| Formula | Case | Functional | Remark | ¹⁷O NMR quadrupolar coupling parameter C_Q [MHz] |
|---|---|---|---|---|
| amorphous InGaZnO4 generated with a cooling rate of 3 K/ps | O atom (bonded to 1 In, 1 Ga and 1 Zn; 3.31 Å from the defect) at interstitial H (charge -1; as H on metal; nearest metals Zn at 1.6 Å, Zn at 1.8 Å, Ga at 3.0 Å, Zn at 3.4 Å and Zn at 3.4 Å) | LAK on r2SCAN geometries | such values missed their lab check; a learned potential made the glass; usually not the lowest form at this charge; includes a lasting rearrangement of the glass | 4.09 |